DFT results

Calculations on a surface Pd atom (bonded to 9 Pd, and to C of the adsorbate; 0.2 Å above the adsorbate-free surface's top heavy atom; one of 2 alike) beside reacted GaEt3 (split into C2H5Ga (on Pd) and 2 × C2H5 (on Pd)) on clean Pd(111) surface (coverage 0.95 per nm²) with r2SCAN+rVV10 (remark: other products may be lower) yield a Pd-Pd bond length (min) of 2.74 Å, a d_max(Pd–Pd) of 2.90 Å and a length of the Pd-C bond to the adsorbed species of 2.05 Å.